{"formula": "monoclinic PtTa5", "sg": "C2/m", "xc": "DFT-HSE06", "formation energy [eV/atom]": -0.34}
{"formula": "orthorhombic PdTa2Si2", "sg": "Immm", "xc": "DFT (LDA)", "formation energy [eV/atom]": -0.62}